formula & space group & theory & result \\
\hline
InMg2SbN4 & Pmn21 & hybrid DFT (HSE06) & theoretical energy band gap 2.24 eV \\
Al4Cr2Hf & I4/mmm & DFT (r2SCAN) & occupation n_5d per Hf atom 3.3; centre of gravity of the occupied Hf 5d states with respect to the Fermi energy -2.09 eV; occupation n_3d per Cr atom 5.1; centre of gravity of the occupied Cr 3d states with respect to the Fermi energy -2.56 eV; occupation n_3p per Al atom 2.3; centre of gravity of the occupied Al 3p states with respect to the Fermi energy -3.71 eV \\
GaTaMn2 & Fm-3m & DFT (r2SCAN) & λ at the reflectance dip 520 nm; reflectivity at the dip 45 % \\
V3MnNa3S8 & R-3m & DFT (r2SCAN) & E_form -1.23 eV atom⁻¹ \\
Ga2AuCa3 & Cmmm & DFT (r2SCAN) & ρλ product along the least favorable axis 14.8 ×10⁻¹⁶ Ω m² \\
GaMn4Ta3 & P4/mmm & DFT (r2SCAN) & Drude plasma frequency 3.66 eV; rms electron group velocity at E_F 4.83 ×10⁵ m/s; resistivity–mean free path product (ρλ) 18.8 ×10⁻¹⁶ Ω m²; lowest free-carrier plasma energy 1.37 eV; plasma frequency along the direction where it is highest 4.38 eV; figure of merit ρλ along the optimal transport axis 13.3 ×10⁻¹⁶ Ω m² \\
Cu3SrBa2O6 & P4/mmm & r2SCAN+U & max. atomic-sphere spin moment m_s 0.48 Bohr magnetons \\
Sr2MgIn4Ga3 & P-4m2 & DFT (r2SCAN) & size of the Mg NMR quadrupolar coupling C_Q 6.93 MHz; frequency of the uppermost Mg NQR line 2.08 MHz \\
ordered SrTe0.5S0.5 & P63/mmc & r2SCAN+rVV10 & rigidity modulus 28.2 GPa; Young's modulus 69.8 GPa; transverse contraction ratio 0.24; ρ 4.34 g/cm^3; bulk modulus (K) 44.1 GPa; elastic anisotropy index Aᵁ 0.17 \\
ordered LiBr0.5Cl0.5 & P-4m2 & DFT (r2SCAN) & shortest Li–Cl distance 2.39 Å; shortest Li–Br distance 2.51 Å \\
Ag3Rb4F10 & I4/mmm & DFT (r2SCAN) & transport spin polarization P_t -16 % \\
Na10SrSn12 & I-43m & DFT (r2SCAN) & ratio of bulk modulus to shear modulus 1.88; longitudinal acoustic velocity 3.13 km/s; speed of sound (transverse waves) 1.74 km/s; average acoustic velocity 1.94 km/s; Debye temperature 184 K; κ_L,min 0.37 W/(m K) \\